Calculated properties

PtNiGeSi(100) surface (Pmn21, no. 31), 3.5 Å thick film by DFT (PBE) (remark: doubtful: it includes the strain energy of another functional's geometry) -> E_surf 1.2 J m⁻²
Ga2AlN3(010) surface (Imm2, no. 44), 14.2 Å thick film by PBE+D3(BJ) (remark: doubtful: it includes the strain energy of another functional's geometry) -> E_surf 2.3 J m⁻²
Cs2ZrPAs(010) surface (Immm, no. 71), 8.0 Å thick film by DFT (PBE) -> E_surf 0.3 J m⁻²
ordered TiSe0.5S0.5(11-20) surface (P-6m2, no. 187), 9.8 Å thick film by DFT (PBEsol) -> E_surf 1.3 J m⁻²
rutile-type silica(001) surface, 5.4 Å thick film by DFT (PBE) -> E_surf 0.7 J m⁻² [experiment: SiO2 (amorphous, fused silica): mean surface energy 0.3 J/m² (approximate, solid-vapour)]
AlYO3(11-20) surface (P3m1, no. 156), 8.3 Å thick film by DFT (PBEsol) -> E_surf 1.0 J m⁻²
Ta5NbC3N3(010) surface (Amm2, no. 38), 13.6 Å thick film by r2SCAN meta-GGA -> E_surf 3.4 J m⁻²
wurtzite lithium bromide(10-10) surface, 3.6 Å thick film by DFT (PBE) (remark: doubtful: it includes the strain energy of another functional's geometry) -> E_surf 0.1 J m⁻²
GaAl2PAs2 (P3m1), (11-20) surface, 4.0 Å film by PBE+D3(BJ) (remark: doubtful: it includes the strain energy of another functional's geometry) -> E_surf 0.8 J m⁻²
ScCu3(100) surface (I4/mmm, no. 139), 5.9 Å thick film by PET-OMat-S (machine-learned potential) -> E_surf 1.4 J m⁻²
rutile tin dioxide(100) surface, 9.5 Å thick film by CHGNet 0.3.0 (machine-learned potential) -> E_surf 0.9 J m⁻²
TaTiSi2(010) surface (Pmc21, no. 26), 5.0 Å thick film by DFT (PBE) (remark: doubtful: it includes the strain energy of another functional's geometry) -> E_surf 2.5 J m⁻²